Simulation summary

## Se (space group P3121), Sb substituting for Se, 1 in 27
DFT (PBEsol) results
a-axis lattice constant: 4.033 angstrom
c-axis length: 5.131 angstrom
average nearest-neighbor distance at the 2-coordinate dopant site: 2.657 angstrom
change in average atomic volume: -0.193 %

## Hf2SnSiO8 (space group I-4m2), Bi substituting for Sn, 1 in 4
DFT-LDA results
a-axis lattice constant: 6.634 angstrom
c-axis length: 6.400 angstrom
average nearest-neighbor distance at the 4-coordinate dopant site: 2.046 angstrom
change in average atomic volume: 1.311 %

## Zn2La (space group No. 227)
DFT (PBE) results
a-axis lattice constant: 8.012 angstrom

## Zn2HgSeTe2 (space group No. 156), Ga atom occupying a Zn lattice site (next to 3 Se and 1 Te), site fraction 1/8
DFT (PBEsol) results
a-axis lattice constant: 4.336 angstrom
c-axis length: 10.57 angstrom
average nearest-neighbor distance at the 4-coordinate dopant site: 2.681 angstrom
change in average atomic volume: 1.498 %